Computed values

Task: estimate the DFT-r2SCAN result for orthorhombic MoNiRu [Cmcm] (remark: metallic, and in good metals electrons carry most of the heat).
Answer: bulk/shear modulus ratio 2.51, vl 6.31 km/s, shear sound velocity 3.22 km/s, average sound velocity 3.61 km/s, Debye temperature 455 K and minimum lattice thermal conductivity κ_min 1.3 W/mK

Task: estimate the DFT-HSE06 result for monoclinic Cs4AuBr2Cl [P2/m].
Answer: calculated Eg^dir 4.08 eV, bandgap calculated with spin–orbit coupling (SOC) 3.90 eV and calculated direct band gap with SOC 4.01 eV

Task: estimate the DFT-r2SCAN result for Ba2Si3 [Cmcm].
Answer: unscreened plasma energy of the conduction electrons 3.14 eV, lowest of the three principal unscreened plasma energies 1.24 eV, lowest plasmon frequency 11.38 eV, solar absorptance of an opaque sample 53 %, visible light transmittance of a 10 nm film 49 % and bandwidth of hyperbolic dispersion 0.00 eV

Task: estimate the DFT-r2SCAN result for tetragonal Tl3Cd2F7 [I4/mmm].
Answer: average Bader volume of Tl 29.2 Å3, average Bader volume of Cd 13.4 Å3 and average Bader volume of F 14.8 Å3